Simulation summary

Calculations on Sr2ZnAsSb (P21/m) with MACE-MPA-0 (machine-learned potential) yield a shear modulus (VRH average) of 15.75 GPa, an E_VRH of 40.18 GPa, a highest phonon frequency at q = 0 for the cell used in the calculation of 247.2 cm⁻¹, a ν (Hill average) of 0.275, a longitudinal wave velocity of the polycrystalline aggregate of 3.331 km/s and a S-wave velocity of the polycrystalline material of 1.855 km/s. With HSE06 hybrid DFT, we obtain for SnHfO3 (R-3c) a calculated Eg of 2.9 eV.